Simulation summary

At the LDA on r2SCAN+rVV10 geometries level, a free-standing (001) film of 6 cation layers cut from polar orthorhombic (Pca21) ZrO2 (polar axis c, with 2 HF taken up on each face per 27 Å² cell, faces named by its polarization as cut) (remark: not checked against measurements) shows a polymorph energy of the bulk from which the slab was cut, measured from the monoclinic (P21/c) bulk of 40.1 meV per cation.
At the one-shot HSE06 on r2SCAN+rVV10 orbitals and geometries level, an unsupported (001) nanosheet comprising 6 cationic layers of orthorhombic Pca21-Hf0.5Zr0.5O2 (polar axis c, Hf and Zr in alternate planes, with 2 HF taken up on each face per 26 Å² cell, faces named by its polarization as cut) (remark: not checked against measurements) shows a polymorph energy of the bulk from which the slab was cut, measured from the monoclinic (P21/c) bulk of 66.7 meV per cation.
According to r2SCAN on r2SCAN+rVV10 geometries, a suspended 6-cation-layer-thick membrane cut parallel to the (101) plane of polar orthorhombic HfO2 (Pmn2_1) (indexed on a 3.4 × 5.1 × 3.8 Å cell, bare, faces named by its polarization as cut) (remark: not checked against measurements) has a polymorph energy of the bulk from which the slab was cut, measured from the monoclinic (P21/c) bulk of 125.0 meV per cation.